First-principles data

AcAlH6 [R-3m] by r2SCAN -> shortest Al–H bond length 1.73 Å, shortest Ac–H bond length 2.53 Å